With B2GP-PLYP-D3(BJ)//ωB97X-D3(BJ), we obtain for the gas-phase dissociation Co(CO)(NO)(thf) → Co(CO)(thf) + NO (thf: tetrahydrofuran) (remark: not checked against measurements; spin-contaminated; an electronic state is unsure) a bond dissociation energy (BDE) at 0 K of 1.53 eV.

With r²SCAN+rVV10//rev-vdW-DF2, we obtain for the elementary step *SiH3 → *SiH2 + *H on the Si/Ti-terminated (131) facet of TiSi2 (C54 structure, a < b < c) (remark: the same calculation in rev-vdW-DF2 missed its lab check) an activation energy (E_a) relative to the adsorbed reactant state of 0.40 eV.